| compound | method | remark | valence offset (film less substrate) [eV] | conduction offset (film less substrate) [eV] |
|---|---|---|---|---|
| cubic ZrO2(111) on top of hexagonal MoS2(0001) | r2SCAN+rVV10 with HSE06 band edges | - | -2.04 | 1.51 |
| orthorhombic YF3(010) on top of rhombohedral RbNdO2(10-14) | r2SCAN+rVV10 with HSE06 band edges | 4f levels left out | -4.25 | 1.27 |
| hexagonal CdS(11-20) on top of cubic Na2Se(110), lattice match 3 | r2SCAN+rVV10 with HSE06 band edges | - | -0.398 | -1.15 |
| cubic Lu2O3(100) on top of tetragonal PtS(101) | r2SCAN+rVV10 with HSE06 band edges | - | -2.10 | 2.05 |
| orthorhombic GeS(001) on top of InSe(0001) (P63/mmc) | r2SCAN+rVV10 with HSE06 band edges | - | 0.615 | 1.18 |
| rhombohedral CdCl2(0001) on top of cubic BeTe(110) | r2SCAN+rVV10 with HSE06 band edges | - | -3.32 | -0.841 |
| hexagonal BN(0001) on top of orthorhombic SnS(100) | r2SCAN+rVV10 with HSE06 band edges | - | -2.12 | 2.17 |
| I41/a CaWO4(001) on I-42m Ag2ZnSnS4(001) | r2SCAN+rVV10 with HSE06 band edges | - | -3.20 | 1.05 |
| tetragonal LaCuOS(001) on top of orthorhombic ZnSb(100) | r2SCAN+rVV10 with HSE06 band edges | - | -0.227 | 1.97 |
| monoclinic Nb2O5(100) on top of hexagonal MoS2(0001) | r2SCAN+rVV10 with HSE06 band edges | - | -2.87 | -0.208 |
| Pnma Sb2S3(100) on R-3m La2GeI2(0001) | r2SCAN+rVV10 with HSE06 band edges | - | -0.653 | 0.496 |
| cubic La2O3(110) on top of cubic CdS(110) | r2SCAN+rVV10 with HSE06 band edges | - | -0.929 | 1.87 |
| tetragonal WO3(001) on top of monoclinic BiVO4(010) | r2SCAN+rVV10 with HSE06 band edges | - | -1.61 | -3.08 |
| tetragonal BaHfN2(001) on top of cubic LiF(100) | r2SCAN+rVV10 with HSE06 band edges | - | 6.02 | -3.69 |
| P2/c NiWO4(120) on C2/c Nb2O5(100) | r2SCAN+rVV10 with HSE06 band edges | - | 1.26 | 1.04 |
| cubic ZnTe(110) on top of cubic PbSe(100), lattice match 4 | r2SCAN+rVV10 with HSE06 band edges | - | -0.168 | 1.56 |